Simulation summary

## Si2N2O, recoiling N atom, sinoite structure, axes c < b < a, bonded to 3 Si, 200-atom cell at 0 K, kicked along [-0.82 0.89 1], 38° from pointing at a bonded neighbour, on a line that passes 1.0 Å from the O atom 2.5 Å ahead
r2SCAN molecular dynamics results
remark: this method missed its lab check in oxides
threshold displacement energy for any permanent damage: 19.7 eV
Ed (Frenkel defect, not necessarily of the primary knock-on atom): 19.7 eV